zinc-blende Ge<sub>0.5</sub>Si<sub>0.5</sub> (F-43m), Sb dopant on a Si site (Sb<sub>Si</sub>), modeled as ordered, q = +1 defects at 1E20/cm³, no phonon scattering by electrons or holes by r²SCAN + T-matrix and Boltzmann transport (remark: this method missed its lab check on dopants that give free carriers; the real, disordered material conducts heat much less well) => mean defect scattering rate of 0.5 THz phonons 0.018 ns⁻¹, mean defect scattering rate of 1 THz phonons 0.38 ns⁻¹, mean defect scattering rate of 1.5 THz phonons 3.5 ns⁻¹, mean defect scattering rate of 2 THz phonons 50 ns⁻¹, mean defect scattering rate of 3 THz phonons 60 ns⁻¹, mean defect scattering rate of 4 THz phonons 35 ns⁻¹